Q: What does HISS give for the (100) facet of tetragonal cadmium oxide in I4/m (9.0 Å thick)?
A: The valence band maximum below the vacuum level is 6.06 eV.

Q: What does HSE06 give for the (110) facet of tetragonal Sc3BC3 in P4/mmm (4.7 Å thick)?
A: The valence band maximum below the vacuum level is 3.77 eV.